Simulation summary

According to DFT-r2SCAN, an O atom (neighbours Ga at 1.82 Å (which has 4 O), In at 2.11 Å (5 O), In at 2.12 Å (4 O); 2.46 Å from the defect) at an O vacancy with one H 3.0 Å away (charge 0; as H on metal; the missing O was bonded to 1 In, 1 Ga and 1 Zn; the metals nearest to the vacant site are Zn at 1.7 Å, In at 2.1 Å, Ga at 2.5 Å, Zn at 3.2 Å and Zn at 3.5 Å) in a-InGaZnO4 model prepared by cooling at 270 K/ps (remark: a learned potential made the glass; this form is never the stable one in HSE06) has a s-orbital spin population in the atom's PAW sphere of 0.004 electrons and a p-projected spin density integrated over the atomic PAW sphere of 0.054 electrons.